{"formula": "Si₂CN₄ (100)/Pd (111) junction", "xc": "r2SCAN+rVV10", "remark": "this method missed its lab check", "out-of-plane static dielectric constant of the film material (bulk value)": 5.17, "bulk high-frequency dielectric constant of the film material along the film normal": 2.85}
{"formula": "Ni(111) on C(001) (diamond structure)", "xc": "r2SCAN+rVV10", "vertical distance across the interface [Å]": 1.61}